HSE06 ΔSCF on r2SCAN geometries predicts that an In atom (neighbours O at 2.04, 2.05, 2.14 and 2.31 Å; nearest metal Ga at 3.09 Å; 2.71 Å from the defect) at an O vacancy (charge +2; the missing O was bonded to 2 In and 1 Ga; nearest metals Ga at 2.1 Å, In at 2.5 Å, In at 2.7 Å, In at 3.1 Å and In at 3.2 Å) in a-InGaO (In:Ga = 3:1) (remark: not checked against measurements; a learned potential made the glass; without the cell's charged background, about 0.2 eV higher per unit of positive charge) has an In 3d core-level binding energy shift relative to the In average in the defect-free film of 0.80 eV.
r2SCAN ΔSCF gives an In atom (neighbours O at 2.05, 2.06, 2.08, 2.22 and 2.23 Å; nearest metal In at 3.29 Å; 2.56 Å from the defect) at interstitial H (charge +1; as a hydroxyl; nearest metals Ga at 2.4 Å, In at 2.6 Å, In at 2.6 Å, In at 2.7 Å and In at 2.9 Å) in a-InGaO (In:Ga = 1:1) (remark: not checked against measurements; a learned potential made the glass; without the cell's charged background, about 0.2 eV higher per unit of positive charge) an In 3d core-level binding energy shift relative to the In average in the defect-free film of 0.13 eV.
r2SCAN ΔSCF predicts that an In atom (with a share of the trapped electrons; neighbours O at 2.13, 2.17 and 2.25 Å; nearest metal Zn at 2.65 Å; 4.25 Å from the defect) at interstitial H (charge -1; as a hydroxyl; nearest metals Zn at 2.4 Å, Zn at 2.5 Å, Zn at 2.5 Å, Zn at 2.6 Å and In at 3.0 Å) in amorphous In-Zn oxide (In:Zn = 2:1) (remark: not checked against measurements; a learned potential made the glass; it may ionize in a larger cell; metals trap two of the electrons, and in HSE06 such forms are almost never as stable as charge +1; without the cell's charged background, about 0.2 eV higher per unit of positive charge) has an In 3d core-level binding energy shift relative to the In average in the defect-free film of -0.62 eV.
r2SCAN ΔSCF gives an In atom (neighbours O at 2.06, 2.08, 2.10 and 2.10 Å; nearest metal Ga at 3.19 Å; 3.4 Å from the defect) at interstitial H (charge +1; as a hydroxyl; nearest metals Ga at 2.4 Å, Zn at 2.6 Å, Ga at 2.7 Å, Ga at 3.3 Å and In at 3.4 Å) in amorphous mixed oxide of indium, gallium and zinc in the atomic proportions 1:2:1 (remark: not checked against measurements; a learned potential made the glass; without the cell's charged background, about 0.2 eV higher per unit of positive charge) an In 3d core-level binding energy shift relative to the In average in the defect-free film of 1.00 eV.
r2SCAN ΔSCF gives a metal with a share of the trapped electrons at an O vacancy (charge 0) in amorphous In-Ga-Zn oxide (In:Ga:Zn = 3:2:1) (remark: not checked against measurements; a learned potential made the glass; some sites may ionize in a larger cell; some sites aren't minima in HSE06; some sites include a lasting rearrangement of the glass) an In 3d binding energy minus its mean value in the defect-free film (averaged over 28 In sites) of -0.38 eV, a lowest In 3d chemical shift from the mean indium binding energy in the defect-free film (28 sites where the atom is indium) of -1.03 eV, a maximum ΔE_B(In 3d) over 28 In-occupied sites, referenced to the mean for In in the defect-free film of 0.23 eV, an In 3d ΔBE spread (1σ over the 28 selected sites that are In) of 0.28 eV, an avg. ΔBE(In 3d) (5 sites bonded to 3 O, vs. mean In BE of the defect-free film) of -0.35 eV and an avg. ΔBE(In 3d) (14 sites bonded to 4 O, vs. mean In BE of the defect-free film) of -0.40 eV.
HSE06 ΔSCF on r2SCAN geometries gives an In atom (neighbours O at 2.07, 2.14, 2.15, 2.15 and 2.19 Å; nearest metal Zn at 3.02 Å; 2.54 Å from the defect) at an O vacancy (charge +2; the missing O was bonded to 2 In and 1 Zn; nearest metals Zn at 2.1 Å, In at 2.5 Å, In at 2.5 Å, Zn at 2.6 Å and In at 3.4 Å) in a-InZnO (In:Zn = 5:1) (remark: not checked against measurements; a learned potential made the glass; without the cell's charged background, about 0.2 eV higher per unit of positive charge) an In 3d core-level binding energy shift relative to the In average in the defect-free film of -0.02 eV.
r2SCAN ΔSCF gives a metal with a share of the trapped electrons at an O vacancy (charge 0) in amorphous mixed oxide of indium, gallium and zinc in the atomic proportions 3:1:2 (remark: not checked against measurements; a learned potential made the glass; some sites may ionize in a larger cell; some sites include a lasting rearrangement of the glass) an In 3d binding energy minus its mean value in the defect-free film (averaged over 31 In sites) of -0.34 eV, a lowest In 3d chemical shift from the mean indium binding energy in the defect-free film (31 sites where the atom is indium) of -0.76 eV, a maximum ΔE_B(In 3d) over 31 In-occupied sites, referenced to the mean for In in the defect-free film of 0.03 eV, an In 3d ΔBE spread (1σ over the 31 selected sites that are In) of 0.21 eV, an avg. ΔBE(In 3d) (6 sites bonded to 3 O, vs. mean In BE of the defect-free film) of -0.38 eV and an avg. ΔBE(In 3d) (14 sites bonded to 4 O, vs. mean In BE of the defect-free film) of -0.36 eV.
r2SCAN ΔSCF gives an In atom (with a share of the trapped electrons; neighbours O at 2.16, 2.16 and 2.17 Å; nearest metal Zn at 2.63 Å; 4.05 Å from the defect) at an O vacancy holding one H (charge -1; as H on metal; the missing O was bonded to 1 In, 1 Ga and 1 Zn; nearest metals Ga at 1.7 Å, In at 2.0 Å, Zn at 2.2 Å, Ga at 3.2 Å and Ga at 3.7 Å) in amorphous In-Ga-Zn oxide (In:Ga:Zn = 1:4:1) (remark: not checked against measurements; a learned potential made the glass; metals trap two of the electrons, and in HSE06 such forms are almost never as stable as charge +1; without the cell's charged background, about 0.2 eV higher per unit of positive charge) an In 3d core-level binding energy shift relative to the In average in the defect-free film of -0.75 eV.
LAK ΔSCF on r2SCAN geometries predicts that an In atom (with a share of the trapped electrons; neighbours O at 2.15, 2.15, 2.23 and 2.34 Å; nearest metal Zn at 2.70 Å; 2.08 Å from the defect) at an O vacancy (charge 0; the missing O was bonded to 2 In and 1 Zn; nearest metals Zn at 1.2 Å, In at 1.9 Å, In at 2.1 Å, Zn at 3.2 Å and Zn at 3.4 Å) in a-InZnO (In:Zn = 1:3) (remark: not checked against measurements; a learned potential made the glass) has an In 3d core-level binding energy shift relative to the In average in the defect-free film of -0.15 eV.